1. a 5-layer stack of WSe2 in AbA CaC BcB CbC BaB stacking, sites lettered from the bottom, anions in capitals: HSE06 on r2SCAN+rVV10 geometries (remark: not checked against measurements) V_2 − V_1 (mean electrostatic potential at each layer's atoms, layers numbered from the bottom) 52.1 mV, V_3 − V_2 (mean electrostatic potential at each layer's atoms, layers numbered from the bottom) 45.6 mV, V_4 − V_3 (mean electrostatic potential at each layer's atoms, layers numbered from the bottom) -0.2 mV, V_5 − V_4 (mean electrostatic potential at each layer's atoms, layers numbered from the bottom) -51.4 mV
2. 4-layer stack of BN in Ab Bc Ca Ac stacking, stacking order: bottom → top, anions: uppercase: DFT (LDA) (remark: not checked against measurements) V_2 − V_1 (mean electrostatic potential at each layer's atoms, layers numbered from the bottom) 163.4 mV, V_3 − V_2 (mean electrostatic potential at each layer's atoms, layers numbered from the bottom) 145.3 mV, V_4 − V_3 (mean electrostatic potential at each layer's atoms, layers numbered from the bottom) -12.7 mV
3. a 5-layer stack of WS2 in AbA CaC BcB CaC AbA stacking, sites lettered from the bottom, anions in capitals: DFT (LDA) (remark: not checked against measurements) V_2 − V_1 (mean electrostatic potential at each layer's atoms, layers numbered from the bottom) 90.9 mV, V_3 − V_2 (mean electrostatic potential at each layer's atoms, layers numbered from the bottom) 77.8 mV, V_4 − V_3 (mean electrostatic potential at each layer's atoms, layers numbered from the bottom) -77.8 mV, V_5 − V_4 (mean electrostatic potential at each layer's atoms, layers numbered from the bottom) -90.9 mV
4. 7-layer stack of H-MoTe2 in AbA BcB CaC AbA BcB CaC AbA stacking, stacking order: bottom → top, anions: uppercase: rev-vdW-DF2 with spin-orbit coupling (remark: not checked against measurements) V_2 − V_1 (mean electrostatic potential at each layer's atoms, layers numbered from the bottom) -49.8 mV, V_3 − V_2 (mean electrostatic potential at each layer's atoms, layers numbered from the bottom) -59.8 mV, V_4 − V_3 (mean electrostatic potential at each layer's atoms, layers numbered from the bottom) -59.7 mV, V_5 − V_4 (mean electrostatic potential at each layer's atoms, layers numbered from the bottom) -59.7 mV, V_6 − V_5 (mean electrostatic potential at each layer's atoms, layers numbered from the bottom) -59.8 mV, V_7 − V_6 (mean electrostatic potential at each layer's atoms, layers numbered from the bottom) -65.8 mV
5. stack of α-In2Se3 (fourfold side down), α-In2Se3 (fourfold side up) and α-In2Se3 (fourfold side down) (bottom to top) in AbBcA CbAaC BcCaB stacking, stacking order: bottom → top, anions: uppercase: DFT (LDA) (remark: not checked against measurements) V_2 − V_1 (mean electrostatic potential at each layer's atoms, layers numbered from the bottom) -40.9 mV, V_3 − V_2 (mean electrostatic potential at each layer's atoms, layers numbered from the bottom) -6.4 mV
6. van der Waals stack of 4 MoSe<sub>2</sub> monolayers in the sequence AbA–BaB–AbA–BaB, stacking order: bottom → top, anions: uppercase: DFT (LDA) (remark: not checked against measurements) V_2 − V_1 (mean electrostatic potential at each layer's atoms, layers numbered from the bottom) 13.6 mV, V_3 − V_2 (mean electrostatic potential at each layer's atoms, layers numbered from the bottom) 0.0 mV, V_4 − V_3 (mean electrostatic potential at each layer's atoms, layers numbered from the bottom) -13.6 mV
7. a 4-layer stack of InSe in AbbA BccB CbbC BccB stacking, sites lettered from the bottom, anions in capitals: rev-vdW-DF2 (remark: not checked against measurements) V_2 − V_1 (mean electrostatic potential at each layer's atoms, layers numbered from the bottom) 9.2 mV, V_3 − V_2 (mean electrostatic potential at each layer's atoms, layers numbered from the bottom) -0.3 mV, V_4 − V_3 (mean electrostatic potential at each layer's atoms, layers numbered from the bottom) -18.9 mV
8. stack of α-In2Se3-type Ga2Se3 (fourfold side down), α-In2Se3-type Ga2Se3 (fourfold side up) and α-In2Se3-type Ga2Se3 (fourfold side down) (bottom to top) in AbBcA BaCcB CaAbC stacking, stacking order: bottom → top, anions: uppercase: rev-vdW-DF2 (remark: not checked against measurements) V_2 − V_1 (mean electrostatic potential at each layer's atoms, layers numbered from the bottom) 54.7 mV, V_3 − V_2 (mean electrostatic potential at each layer's atoms, layers numbered from the bottom) -34.2 mV
9. 5-layer stack of GaS in AbbA BccB CaaC AbbA BccB stacking, stacking order: bottom → top, anions: uppercase: optB86b-vdW (remark: not checked against measurements) V_2 − V_1 (mean electrostatic potential at each layer's atoms, layers numbered from the bottom) -8.7 mV, V_3 − V_2 (mean electrostatic potential at each layer's atoms, layers numbered from the bottom) -15.4 mV, V_4 − V_3 (mean electrostatic potential at each layer's atoms, layers numbered from the bottom) -16.0 mV, V_5 − V_4 (mean electrostatic potential at each layer's atoms, layers numbered from the bottom) -22.3 mV
10. AbA-BcB-AbA-BaB-AcA-stacked 5-layer MoS<sub>2</sub>, stacking order: bottom → top, anions: uppercase: rev-vdW-DF2 with spin-orbit coupling (remark: not checked against measurements) V_2 − V_1 (mean electrostatic potential at each layer's atoms, layers numbered from the bottom) -51.1 mV, V_3 − V_2 (mean electrostatic potential at each layer's atoms, layers numbered from the bottom) 59.9 mV, V_4 − V_3 (mean electrostatic potential at each layer's atoms, layers numbered from the bottom) -0.1 mV, V_5 − V_4 (mean electrostatic potential at each layer's atoms, layers numbered from the bottom) -69.7 mV
11. 5-layer stack of GaSe in AbbA BccB AbbA BccB AbbA stacking, stacking order: bottom → top, anions: uppercase: HSE06 on r2SCAN+rVV10 geometries (remark: not checked against measurements) V_2 − V_1 (mean electrostatic potential at each layer's atoms, layers numbered from the bottom) -7.4 mV, V_3 − V_2 (mean electrostatic potential at each layer's atoms, layers numbered from the bottom) 17.0 mV, V_4 − V_3 (mean electrostatic potential at each layer's atoms, layers numbered from the bottom) -17.0 mV, V_5 − V_4 (mean electrostatic potential at each layer's atoms, layers numbered from the bottom) 7.4 mV
12. 3-layer stack of WSi2N4 in AbBcBbA CaAbAaC AbBcBbA stacking, stacking order: bottom → top, anions: uppercase: rev-vdW-DF2 with spin-orbit coupling (remark: not checked against measurements) V_2 − V_1 (mean electrostatic potential at each layer's atoms, layers numbered from the bottom) -132.0 mV, V_3 − V_2 (mean electrostatic potential at each layer's atoms, layers numbered from the bottom) 132.0 mV